First-principles data

Mg3TaO4 (space group Cmmm), on the lattice of Mg3VO4 / TASK / DOS within ~0.4 eV of EF 0.270 states/eV per atom